Computed values

r2SCAN run on TaV2N3 in P4/mmm finished: atomic volume = 11.0 Å³ per atom